Calculated properties

Formula	Symmetry	System	Functional	Remark	Result
monoclinic ZrO2	C2/m	neutral Zr vacancy (site 1 of 2), supercell size: 36 atoms	r²SCAN	-	net spin magnetisation per cell 4 μ_B; maximum local spin moment 0.853 μ_B
trigonal Cr2MnSrO8	P-3	Mo-for-Cr substitution, 1 out of 6	PBEsol	not the ground state	net spin magnetisation per cell 15 μ_B; maximum local spin moment 3.777 μ_B
Sn3SeTe2	P-3m1	Cl substituting for Se, 1 in 4	PBEsol	doubtful	net spin magnetisation per cell 0.377 μ_B; maximum local spin moment 0.016 μ_B
Fe3Al2Si3	P-1	Sn substituting for Al (15-fold site), 1 in 8	r2SCAN+rVV10	doubtful	net spin magnetisation per cell 1 μ_B; maximum local spin moment 0.960 μ_B
orthorhombic Ga4FeSr	Pmma	Ge-for-Ga substitution (4-fold site), 1 out of 16	PBEsol	doubtful: a label or description may not fit the structure that was computed	net spin magnetisation per cell 1.239 μ_B
In2Al4N3P3	P3m1	neutral N vacancy (site 2 of 3), 48-atom cell	r2SCAN+D3(BJ)-ATM	doubtful: the moment doesn't fit the electron count, so bands are partly filled on this k-mesh	net spin magnetisation per cell 0.778 μ_B; maximum local spin moment 0.036 μ_B
rhombohedral PtCoSr3O6	R-3c	Al-for-Co substitution, 1 out of 4	HSE06	-	net spin magnetisation per cell 8 μ_B; maximum local spin moment 2.686 μ_B
rhombohedral MgTe	R-3m	neutral F in an interstitial position, supercell size: 28 atoms	DSH	doubtful	net spin magnetisation per cell 1 μ_B